{"compound": "cinnabar-type HgSe", "space_group": "P3_221", "system": "O replacing Se, growth conditions giving the lowest defect formation energy", "method": "r2SCAN+rVV10 with HSE06 band edges", "remark": "further charges may be stable", "defect formation energy E^f for a mid-gap Fermi level [eV]": 0.78}
{"compound": "tetragonal CuO(201)", "space_group": "P4_2/mmc", "system": "Cu-terminated, with O beneath, from the bulk band edges", "method": "HSE06", "ionization potential (IP) [eV]": 6.71, "measured": "CuO (monoclinic, C2/c): ionisation energy = 5.42 eV"}
{"compound": "tetragonal Mg2TeS(110)", "space_group": "I-42d", "system": "Mg-terminated, with TeS beneath, from the bulk band edges", "method": "r2SCAN+rVV10", "conduction band minimum below the vacuum level [eV]": 3.01}
{"compound": "SrLuCuSe3", "space_group": "Cmcm", "system": "(130) surface, ending in Cu over SrSe", "method": "r2SCAN", "specific surface energy [J m⁻²]": 0.50}
{"compound": "rhombohedral Ba3(AsO4)2", "space_group": "R-3m", "system": "Mo replacing As", "method": "r2SCAN with HSE06 band edges", "donor level (1+/0) above E_v [eV]": 4.56, "donor level (1+/0) below E_c [eV]": 1.72, "acceptor level (0/1-) above E_v [eV]": 5.40, "acceptor level (0/1-) below E_c [eV]": 0.88}
{"compound": "Ca0.75Sr0.25SiO3", "space_group": "P-1", "system": "random alloy", "method": "r2SCAN", "mixing enthalpy [meV per atom]": 2.4, "Ω (regular solution model) [eV per shared site]": 0.065, "mass per unit volume [g/cm3]": 3.29, "relative volume of mixing ΔV_mix/V_Vegard [%]": 0.1}
{"compound": "monoclinic CuBSeS", "space_group": "Cc", "system": "Be replacing B, growth conditions giving the lowest defect formation energy", "method": "r2SCAN with HSE06 band edges", "charge-state 0 formation energy (E_F at the VB maximum) [eV]": 0.69, "charge-state -1 formation energy (E_F at the VB maximum) [eV]": 0.75}
{"compound": "Zr3Mn2Ga6", "space_group": "Pmmn", "system": "Ga and Mn on each other's sites, charge: 0", "method": "r2SCAN", "antisite pair formation energy (nearby sites) [eV]": 0.58}
{"compound": "cubic GaP", "space_group": "F-43m", "system": "Zn–vacancy pair moving on the Ga sublattice, zinc-blende, q=-4", "method": "HSE06", "remark": "The guest and the vacancy have formal charges of one sign, so they may repel, and be kept together only by the definition", "migration barrier for 3D percolation [eV]": 2.06, "energy of the highest saddle point for an impurity jump [eV]": 1.65}
{"compound": "CaBi6V4O20", "space_group": "P-1", "system": "Li on Ca's site", "method": "r2SCAN with HSE06 band edges", "remark": "further charges may be stable", "transition level (1+/1-) above E_v [eV]": 0.48, "transition level (1+/1-) below E_c [eV]": 3.50}
{"compound": "1T-ZrS2", "system": "vacant Zr site", "method": "r2SCAN+rVV10 with HSE06 band edges", "remark": "further charges may be stable", "full width at half maximum of the emission band at 300 K for electron capture at charge -1 [eV]": 0.31}
{"compound": "orthorhombic LaCoAl4(100)", "space_group": "Pmma", "system": "terminated by a half-occupied layer of Al, with Al and LaCoAl beneath", "method": "r2SCAN", "direction-averaged surface stress (tensile positive) [N/m]": 0.2}
{"compound": "cubic Ca6In2O(110)", "space_group": "Fm-3m", "system": "terminated by 2 Ca, with Ca2In2O beneath", "method": "r2SCAN", "direction-averaged surface stress (tensile positive) [N/m]": 0.2}
{"compound": "InGaZnO4", "space_group": "P2/m", "system": "Al on Ga's site next to a vacancy of Ga, an ordered alloy", "method": "r2SCAN", "remark": "the host may rearrange around Al_Ga–v_Ga(0); Al_Ga–v_Ga can rearrange into a lower defect; the host may rearrange around v_Ga(0); v_Ga can rearrange into a lower defect", "complex binding energy (positive if bound) for Al_Ga[0] + Va_Ga[0] → (Al_Ga–Va_Ga)[0] [eV]": 0.07}
{"compound": "Ag5InF8", "space_group": "C2/m", "system": "(110) surface, ending in half a plane of Ag over Ag and F", "method": "r2SCAN", "energy of occupied surface states above the valence band maximum [eV]": 0.18, "direction-averaged surface stress (tensile positive) [N/m]": -0.1}
{"compound": "orthorhombic SrNiC2(102)", "space_group": "Amm2", "system": "terminated by 2 C, with Sr beneath, from the bulk band edges", "method": "HSE06", "conduction band minimum below the vacuum level [eV]": 2.00}
{"compound": "M'-GdTaO4(001)", "system": "O-terminated, with O and GdTa beneath", "method": "r2SCAN", "Δz of surface O (positive away from the slab center) [Å]": -0.21}
{"compound": "monoclinic Zn3TeSe2", "space_group": "Cc", "system": "Al replacing Zn, 4a (0, 0.08, 0)", "method": "r2SCAN+rVV10 with HSE06 band edges", "donor level (1+/0) above E_v [eV]": 2.25, "donor level (1+/0) below E_c [eV]": 0.02}
{"compound": "LaYZn2As2O2", "space_group": "P4mm", "system": "O vacancy", "method": "r2SCAN with HSE06 band edges", "remark": "further charges may be stable", "number of singly occupied orbitals in the +2 charge state": 0.00, "number of singly occupied orbitals in the +1 charge state": 1, "number of singly occupied orbitals in the 0 charge state": 0.00}
{"compound": "triclinic LiCaP3O9", "space_group": "P-1", "system": "neutral vacant P site, 2i, frac. coords. 0.28 0.84 0.45, μ_P at the P-rich limit", "method": "r2SCAN", "E_form [eV]": 10.46}
{"compound": "antiperovskite Sr3PbO(110)", "space_group": "Pm-3m", "system": "terminated by a half-occupied layer of Sr, with SrPbO beneath", "method": "r2SCAN+rVV10", "Δz of surface Sr (positive away from the slab center) [Å]": -0.38}
{"compound": "orthorhombic Sr2PO3N(010)", "space_group": "Pnma", "system": "O-terminated, with Sr2PON beneath", "method": "r2SCAN", "Δz of surface O (positive away from the slab center) [Å]": -0.15}
{"compound": "monoclinic BiCuO2", "space_group": "P2_1/m", "system": "Sn replacing Bi, growth conditions giving the lowest defect formation energy", "method": "r2SCAN+rVV10 with HSE06 band edges", "charge-state +1 formation energy (E_F at the VB maximum) [eV]": 0.74, "charge-state 0 formation energy (E_F at the VB maximum) [eV]": 1.88, "charge-state -1 formation energy (E_F at the VB maximum) [eV]": 3.07}
{"compound": "cubic Hf3SiO8(100)", "space_group": "P-43m", "system": "terminated by 2 O, with HfSi beneath, from the bulk band edges", "method": "r2SCAN", "ionization potential (IP) [eV]": 8.03}